Simulation summary

cubic Li2PdGe in F-43m
functional: DFT-r2SCAN
transport spin polarization (negative if minority spins dominate): 0.00 %
minimum directional plasma frequency: 7.47 eV
largest principal plasma frequency: 7.47 eV
resistivity–mean free path product: 8.4 10⁻¹⁶ Ω m²
best-axis ρλ product: 8.4 10⁻¹⁶ Ω m²
resistivity–mean free path product along the least favorable axis: 8.4 10⁻¹⁶ Ω m²

ZrCu4Si3 in P4/mmm
functional: DFT-r2SCAN
transport spin polarization (negative if minority spins dominate): 0.00 %
minimum directional plasma frequency: 3.59 eV
largest principal plasma frequency: 5.79 eV
resistivity–mean free path product: 16.2 10⁻¹⁶ Ω m²
best-axis ρλ product: 13.1 10⁻¹⁶ Ω m²
resistivity–mean free path product along the least favorable axis: 31.3 10⁻¹⁶ Ω m²

hexagonal BaCuAs in P6_3/mmc
functional: DFT-r2SCAN
transport spin polarization (negative if minority spins dominate): 0.00 %
minimum directional plasma frequency: 0.55 eV
largest principal plasma frequency: 0.94 eV
resistivity–mean free path product: 249.2 10⁻¹⁶ Ω m²
best-axis ρλ product: 207.1 10⁻¹⁶ Ω m²
resistivity–mean free path product along the least favorable axis: 420.6 10⁻¹⁶ Ω m²

Ni6GeSb in P-6m2
functional: DFT-r2SCAN
transport spin polarization (negative if minority spins dominate): 0.00 %
minimum directional plasma frequency: 3.44 eV
largest principal plasma frequency: 6.15 eV
resistivity–mean free path product: 11.2 10⁻¹⁶ Ω m²
best-axis ρλ product: 6.0 10⁻¹⁶ Ω m²
resistivity–mean free path product along the least favorable axis: 19.8 10⁻¹⁶ Ω m²

trigonal In3Te2 in P-3m1
functional: r2SCAN+rVV10
transport spin polarization (negative if minority spins dominate): 0.00 %
r.m.s. velocity on the Fermi surface: 5.24 10⁵ m/s
minimum directional plasma frequency: 3.16 eV
resistivity–mean free path product: 27.1 10⁻¹⁶ Ω m²
best-axis ρλ product: 26.4 10⁻¹⁶ Ω m²
resistivity–mean free path product along the least favorable axis: 27.5 10⁻¹⁶ Ω m²

cubic Cs2MgInBr6 in Fm-3m
functional: r2SCAN+rVV10
transport spin polarization (negative if minority spins dominate): 0.00 %
r.m.s. velocity on the Fermi surface: 4.17 10⁵ m/s
minimum directional plasma frequency: 1.78 eV
resistivity–mean free path product: 66.5 10⁻¹⁶ Ω m²
best-axis ρλ product: 66.5 10⁻¹⁶ Ω m²
resistivity–mean free path product along the least favorable axis: 66.5 10⁻¹⁶ Ω m²

Mg5SbI4 in I4/m
functional: r2SCAN+rVV10
transport spin polarization (negative if minority spins dominate): 0.00 %
r.m.s. velocity on the Fermi surface: 6.78 10⁵ m/s
minimum directional plasma frequency: 3.48 eV
resistivity–mean free path product: 21.6 10⁻¹⁶ Ω m²
best-axis ρλ product: 15.3 10⁻¹⁶ Ω m²
resistivity–mean free path product along the least favorable axis: 27.1 10⁻¹⁶ Ω m²

tetragonal ZrNb3C4 in I4/mmm
functional: DFT-r2SCAN
transport spin polarization (negative if minority spins dominate): 0.00 %
minimum directional plasma frequency: 5.14 eV
largest principal plasma frequency: 6.64 eV
resistivity–mean free path product: 9.4 10⁻¹⁶ Ω m²
best-axis ρλ product: 8.4 10⁻¹⁶ Ω m²
resistivity–mean free path product along the least favorable axis: 12.1 10⁻¹⁶ Ω m²

tetragonal MgPt5Be4 in P4/mmm
functional: DFT-r2SCAN
transport spin polarization (negative if minority spins dominate): 0.00 %
minimum directional plasma frequency: 6.23 eV
largest principal plasma frequency: 6.42 eV
resistivity–mean free path product: 15.5 10⁻¹⁶ Ω m²
best-axis ρλ product: 15.4 10⁻¹⁶ Ω m²
resistivity–mean free path product along the least favorable axis: 15.5 10⁻¹⁶ Ω m²

B1 ScSe
functional: DFT-r2SCAN
transport spin polarization (negative if minority spins dominate): 0.00 %
minimum directional plasma frequency: 6.03 eV
largest principal plasma frequency: 6.03 eV
resistivity–mean free path product: 9.6 10⁻¹⁶ Ω m²
best-axis ρλ product: 9.6 10⁻¹⁶ Ω m²
resistivity–mean free path product along the least favorable axis: 9.6 10⁻¹⁶ Ω m²

tetragonal Li8SrAl4 in I4/mmm
functional: DFT-r2SCAN
transport spin polarization (negative if minority spins dominate): 0.00 %
minimum directional plasma frequency: 3.88 eV
largest principal plasma frequency: 5.24 eV
resistivity–mean free path product: 17.9 10⁻¹⁶ Ω m²
best-axis ρλ product: 13.0 10⁻¹⁶ Ω m²
resistivity–mean free path product along the least favorable axis: 22.2 10⁻¹⁶ Ω m²

tetragonal W2AlSi3 in P4mm
functional: DFT-r2SCAN
transport spin polarization (negative if minority spins dominate): 0.00 %
minimum directional plasma frequency: 2.28 eV
largest principal plasma frequency: 4.06 eV
resistivity–mean free path product: 18.4 10⁻¹⁶ Ω m²
best-axis ρλ product: 14.4 10⁻¹⁶ Ω m²
resistivity–mean free path product along the least favorable axis: 40.2 10⁻¹⁶ Ω m²

Zr2Nb2Rh in I4/mmm
functional: DFT-r2SCAN
transport spin polarization (negative if minority spins dominate): 0.00 %
minimum directional plasma frequency: 3.02 eV
largest principal plasma frequency: 5.19 eV
resistivity–mean free path product: 10.0 10⁻¹⁶ Ω m²
best-axis ρλ product: 7.9 10⁻¹⁶ Ω m²
resistivity–mean free path product along the least favorable axis: 21.7 10⁻¹⁶ Ω m²

hexagonal Ba3CaGa3 in P6_3/mmc
functional: DFT-r2SCAN
transport spin polarization (negative if minority spins dominate): 0.00 %
minimum directional plasma frequency: 1.66 eV
largest principal plasma frequency: 1.89 eV
resistivity–mean free path product: 42.1 10⁻¹⁶ Ω m²
best-axis ρλ product: 38.4 10⁻¹⁶ Ω m²
resistivity–mean free path product along the least favorable axis: 52.2 10⁻¹⁶ Ω m²

KSr3Nb4O12 in Im-3m
functional: DFT-r2SCAN
transport spin polarization (negative if minority spins dominate): 0.00 %
minimum directional plasma frequency: 4.31 eV
largest principal plasma frequency: 4.31 eV
resistivity–mean free path product: 17.4 10⁻¹⁶ Ω m²
best-axis ρλ product: 17.4 10⁻¹⁶ Ω m²
resistivity–mean free path product along the least favorable axis: 17.4 10⁻¹⁶ Ω m²

Nb4AlC2 in P63/mmc
functional: DFT-r2SCAN
transport spin polarization (negative if minority spins dominate): 0.00 %
minimum directional plasma frequency: 2.28 eV
largest principal plasma frequency: 4.63 eV
resistivity–mean free path product: 13.5 10⁻¹⁶ Ω m²
best-axis ρλ product: 10.2 10⁻¹⁶ Ω m²
resistivity–mean free path product along the least favorable axis: 37.1 10⁻¹⁶ Ω m²